the reaction cyclo[CH(SiH)CHCHCHCH]* → cyclo[CH(Si)CHCHCHCH]* + H* on Si-terminated C49-TiSi2(021) (axes a < c < b) was studied in rev-vdW-DF2 (remark: this method missed its lab check), where its activation energy from the adsorbed reactant equals 0.62 eV.